Compound & Symmetry & Case & Method & Largest spin moment on one atom [μB] \\
\hline
α-O & C2/m & at 4.5 GPa & HSE06+D3 & 0.831 \\
Rb2CrCl2Br2 & No. 139 & antiferromagnetic order between adjacent (110) planes & r2SCAN & 3.513 \\
PrTeCl & No. 129 & - & LC-ωPBE & 1.895 \\
SrMnIn3 & Pm-3m & - & HLE16 & 3.702 \\